Calculated properties

At the DFT-r2SCAN level, HfPd2Zn [No. 139] shows a N(EF) of 0.27 per eV per atom.
According to DFT-r2SCAN, CuAlOTe [No. 129] has a logarithmic volume derivative of the magnetic moment of 2.08 and a bulk modulus of elasticity of 68.2 GPa.
According to DFT-r2SCAN, Ag3BO3 [No. 155] has a maximum ρλ over the transport axes of 130 ×10⁻¹⁶ Ω m².
According to r2SCAN+rVV10, C2H8CoMoN2O4 [No. 14] has a 2p orbital population per N atom (occupied states) of 4.1, a nitrogen 2p band centre (filled states only, valence band top at zero) of -6.32 eV, a 1s orbital population per H atom (occupied states) of 0.6, a hydrogen 1s band centre (filled states only, valence band top at zero) of -7.04 eV, a 3d orbital population per Co atom (occupied states) of 7.2 and a cobalt 3d band centre (filled states only, valence band top at zero) of -1.99 eV.
At the DFT-r2SCAN level, Sc3ZrAg2 [No. 123] shows an ωp of 3.70 eV, an rms band velocity at the Fermi level of 3.62 ×10⁵ m/s, a resistivity–mean free path product (ρλ) of 13.5 ×10⁻¹⁶ Ω m², a minimum unscreened plasma frequency of 2.80 eV, a Drude plasma energy (maximum over directions) of 4.08 eV and a ρλ along the most favorable axis of 11.5 ×10⁻¹⁶ Ω m².
According to DFT-r2SCAN, the 155Gd Mössbauer effect in Sr2GdRuO6 [No. 87] has a Gd isomer shift relative to the SmPd3 source of 0.42 mm/s, a nuclear quadrupole coupling constant of gadolinium of -0.19 mm/s, an electric field gradient Vzz at Gd of -0.42 ×10²¹ V/m² and an asymmetry parameter of the electric field gradient at Gd of 0.00.
At the r2SCAN+rVV10 level, BiSn4Se5 [No. 79] shows a small-sphere absorption in water over the 400–700 nm range of 10 μm²/μm³ and a small-sphere absorption in water over the 700–1350 nm range of 3.3 μm²/μm³.
According to DFT-r2SCAN, TlInS2-III [P63/mmc] has an energy separation between the two highest valence bands of 0.77 eV.
At the r2SCAN+rVV10 level, Sc4SnTe4 [No. 12] shows a nearest-neighbour bond length d(Sc–Sn) of 2.89 Å and a nearest-neighbour bond length d(Sc–Te) of 2.90 Å.
At the r2SCAN+U shifted to the HSE06 gap level, RbKMnF4 [No. 107] shows an E_onset (direct absorption, α = 1/μm) of 6.60 eV, a computed E_onset − Eg of 1.70 eV, an E_onset (direct absorption, α = 10/μm) of 7.62 eV, an α_dir(589 nm) of 0.00 per μm and a theoretical maximum power conversion efficiency of a 0.5 μm thick solar cell from direct absorption of 0.0 %.
According to DFT-r2SCAN, BaAg2AlS4 [No. 23] has a bare Drude plasma energy of 1.95 eV, a lowest unscreened intraband plasma energy over electric-field directions of 1.87 eV, a lowest volume plasmon energy Ep of 14.15 eV, a solar absorptivity of the opaque material of 79 %, a luminous transmittance T_lum for a 10 nm thin film of 86 % and a spectral width of the indefinite-permittivity range of 0.00 eV.
According to GW (G0W0@r2SCAN), YAlCO [No. 186] has a computed minimum direct energy gap of 3.40 eV, a QP weight at the VBM of 0.77, a Z factor at the conduction band edge of 0.80, a computed electronic band gap Eg with SOC included of 2.53 eV and a computed smallest same-k valence-to-conduction gap with SOC of 3.40 eV.